{"compound": "Cd2STe", "space_group": "I-42d", "method": "N12-SX", "electron band mass [m_e]": 0.13}
{"compound": "CdAt2", "space_group": "R-3m, rhombohedral", "system": "2D sheet, 1-layer", "method": "PBEsol+D3", "electron band mass [m_e]": 0.38}
{"compound": "CuSc5Se6S2", "space_group": "R3m, rhombohedral", "method": "PBEsol", "electron band mass [m_e]": 0.61}
{"compound": "Hf3SnS8", "space_group": "P2/m", "system": "sheet, 1 layer", "method": "LDA", "electron band mass [m_e]": 0.29}
{"compound": "HfCa6Se2S6", "space_group": "Fm-3m, cubic", "method": "PBEsol", "electron band mass [m_e]": 0.52}
{"compound": "Cs2AcYTe4", "space_group": "Imm2", "method": "r²SCAN", "remark": "doubtful", "electron band mass [m_e]": 0.51}
{"compound": "Cs2ZnSnTe2Se2", "space_group": "C2", "method": "LDA", "electron band mass [m_e]": 0.38}
{"compound": "Zn5MgBe2S8", "space_group": "Amm2, orthorhombic", "method": "r²SCAN", "electron band mass [m_e]": 0.25}
{"compound": "Bi2STeI2", "space_group": "Pm, monoclinic", "system": "2D sheet, 1-layer", "method": "LDA", "electron band mass [m_e]": 0.23}
{"compound": "Na2KCsTe2", "space_group": "P-3m1, trigonal", "method": "r²SCAN", "electron band mass [m_e]": 0.25}
{"compound": "ZnYPS", "space_group": "R-3m, rhombohedral", "system": "2D sheet, 1-layer", "method": "rev-vdW-DF2", "electron band mass [m_e]": 0.12}
{"compound": "HfCaBr6", "space_group": "Pmma, orthorhombic", "method": "rVV10", "electron band mass [m_e]": 0.83}
{"compound": "PbIrNb", "space_group": "F-43m, cubic", "method": "MS2", "electron band mass [m_e]": 0.25}
{"compound": "In8Te2Se3S3", "space_group": "Cm", "system": "sheet, 1 layer", "method": "r2SCAN+D3(BJ)-ATM", "electron band mass [m_e]": 0.22}
{"compound": "Cu2LiNaRb2As2", "space_group": "Pm, monoclinic", "method": "HSE06", "electron band mass [m_e]": 0.33}
{"compound": "MgCaP2Se6", "space_group": "R3, rhombohedral", "system": "2D sheet, 1-layer", "method": "vdW-DF-cx", "electron band mass [m_e]": 0.49}